compound; symmetry; functional; volume [Å³/atom]
In2GaSb3; Imm2; PBEsol+D3; 32.4